Task: estimate the r²SCAN+rVV10 result for a ferroelectric orthorhombic (Pca2_1) Hf$_{0.5}$Zr$_{0.5}$O$_{2}$ (001) film sandwiched between short-circuited LaO-terminated LaNiO$_{3}$(001) electrodes (8 cation planes thick, ordered alloy, cubic perovskite LaNiO3 strained to fit the film, abrupt single-domain model, polarization counted from cubic fluorite) (remark: not checked against measurements).
Answer: mean bulk cation–anion polar displacement along the out-of-plane direction 0.29 Å

Task: estimate the r²SCAN+rVV10 result for a short-circuited TiN(111)/Al$_{0.67}$Sc$_{0.33}$N(0001)/TiN(111) capacitor with a wurtzite film and Ti-terminated electrodes (8 cation planes thick, ordered alloy with zigzag chains of the rarer cation, rock-salt TiN strained to fit the film, single domain, with 1/3 N added for each outermost cation at its top interface, polarized toward the top interface) (remark: not checked against measurements).
Answer: mean bulk cation–anion polar displacement along the out-of-plane direction 0.50 Å